Simulation summary

rev-vdW-DF2//r²SCAN+rVV10 run on hydroxylated α-Al2O3(0001) (15.3 bridging OH per nm²) with adsorbed SiF4, adsorbed as the whole molecule, 0.73 per square nanometre (remark: not checked against measurements; a bond of the surface opens) finished: energy of adsorption, negative when adsorption is favorable = -0.63 eV
r²SCAN on r²SCAN+rVV10 geometries run on bare Si(100), with buckled dimers (p(2×2)), surface Si atom (bonded to 3 Si, and to Cl of the adsorbate; 0.3 Å below the adsorbate-free surface's top heavy atom) beside reacted ClF3 (split into Cl (on Si) and 3 × F (on Si)), coverage 0.85 per nm² (remark: other products may be lower) finished: ground-state q_Bader(Si) = 0.64 e, QTAIM charge of Si in the presence of the core hole, including the hole's charge = -0.51 e
RPBE run on CaF2-type NiSi2, P–vacancy defect pair (P_Si–V_Si), in the lowest-energy configuration along its migration path (remark: not checked against measurements) finished: relaxation volume = -8.9 Å³
HISS + transition-state theory with a kT/h prefactor run on Si dangling bond backed by two C and one N near the nitrided SiO2/4H-SiC(11-20) interface, 0.6 Å into the 4H-SiC from interface 2, total charge +1, reaction: Si-H + H in a bond of the channel → bare Si + H2 (remark: one path at one site in one model; the bonds that change differ from those named; the same calculation in HSE06 missed its lab check) finished: common logarithm of the forward rate coefficient in s⁻¹, with zero-point correction, at 125 °C = 0.9, common logarithm of the forward rate coefficient in s⁻¹, with zero-point correction, at 400 °C = 6.0, log10 k_−1 (k_−1 in s⁻¹, reverse step, ZPE-corrected) at 125 °C = -1.2, log10 k_−1 (k_−1 in s⁻¹, reverse step, ZPE-corrected) at 400 °C = 4.8